DFT results

HfMoS2TeSe (Imm2) by HSE06 => density of states within about 0.4 eV of the Fermi energy 0.358 states/eV per atom
AuAg2Sn (P4/mmm, tetragonal), In substituting for Ag, substituted fraction x = 1/16 by LDA (VWN) => density of states within about 0.4 eV of the Fermi energy 0.323 states/eV per atom
BaAg2Al2 (P4/nmm), neutral Al-on-Ag antisite (5-fold site), 30-atom cell by HISS => density of states within about 0.4 eV of the Fermi energy 0.437 states/eV per atom
PuPt2Si2 (Cmme), Sb substituting for Si (4-fold site), 1 in 12 by PBEsol (remark: not the ground state) => density of states within about 0.4 eV of the Fermi energy 1.748 states/eV per atom, spin polarization near the Fermi level 72.48 %, net μ_spin per cell 32.05 μB
ordered Si0.5Ge0.25Sn0.25 (Imm2, orthorhombic), neutral Ge-site vacancy, 32-atom host supercell by HSE12s => density of states within about 0.4 eV of the Fermi energy 0.168 states/eV per atom
Au2Cu (I4/mmm, tetragonal), Ni substituting for Au, substituted fraction x = 1/18 by r²SCAN+rVV10 (remark: doubtful: the cells may differ in a second way, such as a distortion that only some of them made, so their differences needn't come from the stated change) => density of states within about 0.4 eV of the Fermi energy 0.284 states/eV per atom
Ba2Bi (I4/mmm, tetragonal), As substituting for Bi, substituted fraction x = 1/10 by PBEsol => density of states within about 0.4 eV of the Fermi energy 0.712 states/eV per atom
Sc6Cd5Si (Cmmm, orthorhombic) by HISS => density of states within about 0.4 eV of the Fermi energy 0.486 states/eV per atom